Co diffusion along the Σ7 (21-30)[0001] symmetric tilt grain boundary in hcp Ru
functional: RPBE
remark: the same calculation in r2SCAN missed its lab check
segregation energy relative to the most stable site in bulk Ru (negative = favourable): -0.42 eV